bare Pnma-NiSi(010) (shortest cell edge along b), O atom (bonded to N, and to Si of the surface) of intact adsorbed NO, 0.89 nm⁻² coverage by RPBE ΔSCF on r²SCAN+rVV10 geometries (remark: not checked against measurements; the thin slab distorts; the surface is metastable, as it has a lower form; at best metastable, as a reacted form is lower) => ΔBE(O 1s) vs. O bonded to 2 H in gas-phase H2O, after adding the work function Φ of the adsorbate-free surface -4.28 eV
CH3CH2CH* on Si-terminated TiSi(210) (cell axes b < c < a) by rev-vdW-DF2 (remark: this method missed its lab check) => reaction energy of formation from gaseous CH4 and gaseous H2 1.55 eV
Si0.5Ge0.5(100)-(2×1), with one H on each dimer atom, after replacing 4.9 H per nm² by I, 1.23 nm² cell by r²SCAN+rVV10 (remark: one random arrangement of the alloy) => back-bond scission count per cell 0.0
OH-terminated α-Al2O3(0001) with 15.3 bridging OH nm⁻², band of the O-H stretch of hydrogen-bonded OH bonded to two Al (2 modes per cell) at the reacting site before the step O-H* + HfI4 → O-HfI3* + HI, supercell cross-section 1.4 nm² by DFT-PBEsol => average length of the stretching bonds 0.989 angstrom
IrBaP in #198, at the r2SCAN equilibrium geometry by LAK => ballistic-limit conductance per cross-sectional area, current crossing the (001) plane 0.189 ×10¹⁵ S/m², ballistic-limit conductance per cross-sectional area, current crossing the (110) plane 0.195 ×10¹⁵ S/m², ballistic-limit conductance per cross-sectional area, current crossing the (111) plane 0.204 ×10¹⁵ S/m²
Zr single atom on pristine 1H-phase MoS2 monolayer, free-standing by RPBE on r²SCAN+rVV10 geometries (remark: not checked against measurements; a trap on the path costs more to leave) => permeation barrier across the sheet, referenced to the landing site 2.90 eV
HfSiO4 (amorphous), one triplet O2 molecule by r²SCAN on r²SCAN+rVV10 geometries (remark: not checked against measurements; a learned potential made the glass; the search can miss sites where the gas takes an electron or reacts) => insertion energy at the most favorable site (from the gas phase, negative when bound, median across 5 cells) -0.09 eV
OH-covered Cu2O(100) (5.6 bridging OH per nm²), a model for native Cu oxide, reaction O-[C6H11]* + Hf(NMe2)4 → O-Hf(NMe2)3* + [C6H11]NMe2 (Hf(NMe2)4 = tetrakis(dimethylamido)hafnium) at a full inhibitor layer of 3-hexyne (bound by hexyne + H* → C6H11*; 2.8 per nm²), 1.43 nm² surface unit cell, gas-phase pressure of 10 Pa by transition-state theory on r²SCAN+rVV10 (remark: not checked against measurements; a higher saddle may lie on the way; from a constrained structure, not a true saddle; with estimated vibrations) => log10 of the net rate per site in s⁻¹ at 150 °C, ignoring competing reactions -33.2, log10 of the net rate per site in s⁻¹ at 250 °C, ignoring competing reactions -27.9, log10 of the net rate per site in s⁻¹ at 350 °C, ignoring competing reactions -24.3
the gas-phase reaction MnF → Mn + F by CCSD(T)//PBE0-D3(BJ) => bond strength as the dissociation enthalpy at T = 298 K 441.5 kJ mol⁻¹
gaseous Zr(NH2)2(NMe2)2, name: diamidobis(dimethylamido)zirconium by binary-encounter-Bethe (BEB) theory on Hartree-Fock orbitals with an ωB97M-V threshold (remark: not checked against measurements; Hartree-Fock's electronic state may differ from DFT's) => total electron impact ionisation cross-section at 8 eV 0.0380 Å², total electron impact ionisation cross-section at 10 eV 0.567 Å², total electron impact ionisation cross-section at 12 eV 1.65 Å², total electron impact ionisation cross-section at 15 eV 3.89 Å², total electron impact ionisation cross-section at 20 eV 9.09 Å², total electron impact ionisation cross-section at 30 eV 16.8 Å²
amorphous InGaZnO4, In atom (with a share of the trapped electrons; neighbours O at 2.10, 2.18 and 2.29 Å; nearest metal Ga at 2.64 Å; 1.36 Å from the defect) at an O vacancy (charge 0; the missing O was bonded to 1 In, 1 Ga and 1 Zn; nearest metals In at 1.4 Å, Ga at 1.6 Å, Zn at 2.3 Å, Zn at 2.8 Å and Zn at 3.0 Å) by DFT-r2SCAN (remark: a learned potential made the glass) => number of s electrons gained within the atom's sphere on introducing the defect 0.12
solid Hf(C16H20)(BH4)2 (C16H20 has SMILES CC(C)(c1ccc[cH-]1)C(C)(C)c1ccc[cH-]1), molecular crystal, space group P-1, 2 formula units per primitive cell, hypothetical packing copied from the Zr analogue by r²SCAN-D4//rev-vdW-DF2 (remark: the same calculation in rev-vdW-DF2 missed its lab check on differences between like compounds) => ΔE_sub (static, no vibrations) 113.4 kJ mol⁻¹, subl. enthalpy (298 K, ΔE_static − 2RT approximation) 108.5 kJ mol⁻¹, DFT-D4 dispersion term in the electronic sublimation energy 65.8 kJ mol⁻¹
the reaction CH3C* → CH3* + C* on Si-terminated Mo3Si(110) by RPBE//rev-vdW-DF2 (remark: not checked against measurements) => energy of reaction with all species adsorbed separately 0.78 eV
gaseous Ru(Me-amd)(CO)2, name: dicarbonyl(N,N'-dimethylacetamidinato)ruthenium by binary-encounter-Bethe (BEB) theory on Hartree-Fock orbitals with an ωB97M-V threshold (remark: not checked against measurements; Hartree-Fock's electronic state may differ from DFT's) => total electron impact ionisation cross-section at 8 eV 0.143 Å², total electron impact ionisation cross-section at 10 eV 0.580 Å², total electron impact ionisation cross-section at 12 eV 1.44 Å², total electron impact ionisation cross-section at 15 eV 3.29 Å², total electron impact ionisation cross-section at 20 eV 7.68 Å², total electron impact ionisation cross-section at 30 eV 15.2 Å²
NbSi2 in P6422, (11-20) surface, outer planes as cut: NbSi2/Nb2Si2/Si2/NbSi2 at depths of 0.0/1.2/1.3/2.4 Å by optB88-vdW//rev-vdW-DF2 (remark: not checked against measurements) => surface formation energy 2.19 J m-2
Au_5 on NH-terminated TiN(111), NH filling every site of the next N layer, without surface reaction by DFT-PBEsol (remark: the same calculation in r2SCAN+rVV10 missed its lab check; a larger cell may hold a lower, longer shape; an idealized termination) => energy of the heaped or upright form less the flat-lying form 0.60 eV
TaN(100) slab (cubic polymorph), initially bare, with F surface coverage of 7.8 atoms per square nanometre, 0.77 nm^2 surface supercell by r²SCAN+rVV10 (remark: from a provisional projection; r2SCAN+rVV10's magnetism here may be an artefact; the starting surface has a lower form) => mean ICOHP in the starting surface of the tantalum–nitrogen back bonds that remain intact, surface Ta subsequently bonded to 1 added F -4.08 eV, final-state average ICOHP of the unbroken back bonds to N of surface Ta atoms having 1 added F neighbors -3.80 eV
amorphous InGaZnO_x (In/Ga/Zn molar ratio 1/3/2), O atom (neighbours Ga at 1.87 Å (which has 5 O), Ga at 1.90 Å (4 O), Zn at 1.98 Å (4 O); 3.96 Å from the defect) at an O vacancy (charge +2; the missing O was bonded to 1 In, 1 Ga and 1 Zn; nearest metals In at 2.2 Å, Ga at 2.5 Å, Zn at 2.7 Å, Zn at 3.0 Å and Ga at 3.8 Å) by DFT-r2SCAN (remark: not checked against measurements; a learned potential made the glass; includes a lasting rearrangement of the glass; without the cell's charged background, about 0.2 eV higher per unit of positive charge; with the core hole its sign may differ) => initial-state O 1s binding energy relative to the average for oxygen in the defect-free film 0.30 eV, O 1s binding energy shift in the initial-state approximation, relative to the same atom without the defect 0.68 eV
amorphous SiO2 of ordinary density, built by bond switching, one Ne atom, at one cell's lowest site, centred 2.83 Å from the nearest atom of the undisturbed glass, closest contact Ne to O 2.85 Å, at rest by r²SCAN+rVV10 (remark: the glass is a bond-switching model) => guest harm. vib. freq. (highest, glass fixed) 90 1/cm, 2nd largest harmonic wavenumber of the guest species with the host immobilized 50 1/cm, harmonic vibrational frequency of the guest's 3rd highest mode with the glass atoms frozen 40 1/cm
α-diarsenic triselenide, Se-site Cl, Wyckoff site 4e with 2 As neighbors at an average distance of 2.41 Å, under the growth conditions most favorable to the defect, Δμ_Cl = -1.2 eV and Δμ_Se = -0.23 eV relative to the elemental phases by r²SCAN+rVV10 with HSE06 band edges (remark: not checked against measurements) => defect formation energy ΔH_D,q (q = +1, E_F = E_V) -0.04 eV, defect formation energy ΔH_D,q (q = 0, E_F = E_V) 0.95 eV, defect formation energy ΔH_D,q (q = -1, E_F = E_V) 2.46 eV, formation energy for E_F in the middle of the band gap 0.95 eV
gas-phase abstraction Ru(EtCp)(dmpd) + CH3 → Ru(CH3C(CH2)CHC(CH2)CH2)(EtCp) + CH4, dmpd: 2,4-dimethylpentadienyl by PBE0-D3(BJ)//ωB97X-D3(BJ) (remark: the same calculation in ωB97M-V missed its lab check on transition metals' reaction enthalpies) => 298 K reaction enthalpy -39.5 kJ mol⁻¹
amorphous In-Ga-Zn oxide (In:Ga:Zn = 10:1:1), In atom (bonded to 6 O; 3.96 Å from the defect) at an O vacancy holding one H (charge -1; as H on metal; the missing O was bonded to 2 In and 1 Ga; nearest metals Ga at 2.0 Å, In at 2.7 Å, In at 3.0 Å, In at 3.1 Å and In at 3.4 Å) by HSE06 on r²SCAN geometries (remark: such values missed their lab check, which had only other elements; a learned potential made the glass; it may ionize in a larger cell; metals trap two of the electrons, and in HSE06 such forms are almost never as stable as charge +1; includes a lasting rearrangement of the glass) => ¹¹⁵In quadrupolar coupling constant C_Q 162 MHz
surface reaction CHCHCHCHC(CH)O_ads → CHCHCHCHC(C)O_ads + H_ads on single-crystal Ir(211) by harmonic transition-state theory on optB88-vdW//rev-vdW-DF2 (remark: the same calculation in rev-vdW-DF2 missed its lab check on barriers) => log10 of the rate constant of the forward reaction in s⁻¹ at 200 °C 2.8, log10 of the rate constant of the forward reaction in s⁻¹ at 300 °C 4.7, log10 of the rate constant of the forward reaction in s⁻¹ at 400 °C 6.0, 300 °C reverse rate constant per site at unit coverages, log10(k/s⁻¹) 2.2
surface reaction CH2C(CH)OH_ads → CH2C(CH)O_ads + H_ads on single-crystal Ni(111) by harmonic transition-state theory on r²SCAN+rVV10//rev-vdW-DF2 (remark: the same calculation in rev-vdW-DF2 missed its lab check on barriers) => log10 of the rate constant of the forward reaction in s⁻¹ at 200 °C 4.5, log10 of the rate constant of the forward reaction in s⁻¹ at 300 °C 6.0, log10 of the rate constant of the forward reaction in s⁻¹ at 400 °C 7.1, 300 °C reverse rate constant per site at unit coverages, log10(k/s⁻¹) 5.3
β-Si3N4 in P63/m, C on N's site next to C on Si's site, charge +1, C1 symmetry, local vibrational mode: the 2nd highest of 4, in a phonon gap by HSE06 at r²SCAN's lattice (remark: its lab check passed, but had no case like this; the structure may be metastable in r2SCAN) => vibrational wavenumber in the harmonic approximation using a cell with 84 sites and a single k point 827 1/cm
V_O containing one H in amorphous In_3Ga_1Zn_2O_x, charge state +1, H–In bond lengths 1.77, 2.34 and 2.35 Å, nearest H–O distance 2.43 Å by DFT-r2SCAN (remark: a learned potential made the glass; this method's wavenumbers just missed their lab check) => highest harmonic vibrational frequency of H 1658 1/cm, Bader charge of H -0.45 e
SiO2/Si0.75Ge0.25(001) system with the in-plane lattice parameter fixed to that of Si, O atom (bonded to 2 Si at 1.63 to 1.64 Å with an angle of 132°; 2.5 Å from the defect's centre; 2.8 Å into the amorphous SiO2 from the interface) at an O vacancy (charge 0; 2.7 Å into the amorphous SiO2 from the interface) in a stack by HSE06 ΔSCF (remark: atoms' shifts narrowly missed their lab check; one small model of the interface; the alloy is an ordered stand-in) => O 1s binding energy shift with respect to the same atom without the defect -0.31 eV
amorphous In-Ga-Zn oxide (In:Ga:Zn = 2:1:1), O atom (bonded to 3 In and 1 Ga at 1.97 to 2.22 Å), defect-free, quenched sample 6 by DFT-r2SCAN (remark: such values missed their lab check; a learned potential made the glass) => NQCC C_Q for ¹⁷O 3.53 MHz, η_Q 0.47
gas-phase dissociative electron attachment e⁻ + SiMe2(NC4H8) → SiMe2⁻ + NC4H8, ligand: pyrrolidino by B2GP-PLYP-D3(BJ)//ωB97X-D3(BJ) (remark: not checked against measurements) => thermodynamic energy threshold E_thr at 0 K 2.54 eV
gas-phase electron-impact dissociative ionization e + ZrOI2 → ZrI2⁺ + O + 2e by PBE0-D3(BJ)//ωB97X-D3(BJ) (remark: not checked against measurements) => thermodynamic energy threshold E_thr at 0 K 14.39 eV
reaction of HBr with Ga(OH)2(H2O)–SbH2 (model compound for GaSb) that cleaves the Ga–Sb linkage in aqueous solution, direct reaction with 1 M pre-associated etchant without forming an adduct, 3 extra explicit solvent waters by LC-ωPBE-D3(BJ)/SMD//B3LYP-D4 (remark: this method missed its lab check; includes the metal's uptake of water; the metal may hold too few waters) => ΔG of the reactant complex vs. separated reactants (25 °C) -29.4 kJ mol⁻¹, free energy of TS1 (H transfer) relative to isolated reactants at 25 °C 47.7 kJ mol⁻¹, G_INT − ΣG(isolated reactants) at 25 °C for the intact-bond intermediate with nothing new on the metal apart from water 11.0 kJ mol⁻¹, Gibbs energy of the second transition state relative to the separated reactants (Ga-Br forms and Ga-Sb breaks, 25 °C) 30.9 kJ/mol, Gibbs free energy change from the separated reactants to the product complex at 25 °C -22.5 kJ mol⁻¹
hydroxylated monoclinic ZrO2(-111) with 4.5 bridging OH nm⁻², tetrakis(dimethylamido)hafnium adsorbed, simulation cell cross-section 1.33 nm² by rev-vdW-DF2//r²SCAN+rVV10 (remark: not checked against measurements; includes a rearrangement of the surface) => energy of molecular adsorption, with negative values meaning bound -2.35 eV